crystal  space group  case  theory  result
Zr2V3Si4 (zirconium vanadium silicide)  Pnma  (1 0 1) face  DFT (r2SCAN)  specific surface energy 2.2 J m⁻²
AlHf4N3 (aluminum hafnium nitride)  P63/mmc  compare: mixture  BEEF-vdW against the same mixture relaxed again  formation energy from competing phases (BEEF-vdW) 11 meV per atom